Simulation summary

monoclinic InCrF4 (C2/c) by r²SCAN+U => Weiss temperature -17 K
Fe6ZnP4 (Amm2) by r²SCAN => ΔEf -0.25 eV per atom
Cs2IrBr2F4 (I4/mmm) by r²SCAN+rVV10 => electron effective mass along the c axis 49 m0
cubic Rb2PaWO6 (Fm-3m) by r²SCAN => calculated band gap in the semiconducting spin channel 3.48 eV
rhombohedral triiron aluminide (R-3m) by r²SCAN => NN Fe–Al separation 2.52 Å, minimum Fe–Fe interatomic distance 2.52 Å
trigonal Sr3MgRe2N6 (P-3m1) by r²SCAN => effective mass of holes in the a–b plane 0.95 m0, mh* along c 11 m0
tetragonal Ti2VAl (P4/mmm) by r²SCAN => NN Ti–V separation 2.72 Å, NN Ti–Al separation 2.78 Å
orthorhombic CoRh14Pt (Amm2) by r²SCAN => NN Co–Rh separation 2.66 Å, minimum Rh–Rh interatomic distance 2.66 Å, NN Rh–Pt separation 2.68 Å
cubic Pd2AuZn (Fm-3m) by r²SCAN => ε″ (interband, 3 eV) 8.9, ε″ (interband, 5 eV) 5.7
CrPd3H (Pm-3m) by r²SCAN => ε″ (interband, 0.5 eV) 117, ε″ (interband, 0.75 eV) 51, ε″ (interband, 1 eV) 20, ε″ (interband, 1.25 eV) 18, ε″ (interband, 1.5 eV) 17, ε″ (interband, 2 eV) 11
triclinic NaLi2PuCl8 (P-1) by HSE => calculated smallest valence-to-conduction band separation at the same k-point 1.29 eV
trigonal BaCePd2As2 (P-3m1) by HSE => magnitude of the largest Ce magnetic moment within atomic spheres 0.99 Bohr magnetons